crystal	space group	functional	calculated density [g/cm3]	energy above the lowest-energy combination of other phases [meV per atom]	density of states at the Fermi level [per eV per atom]
Na5Al2P	P-6m2	LAK	1.82	46	0.04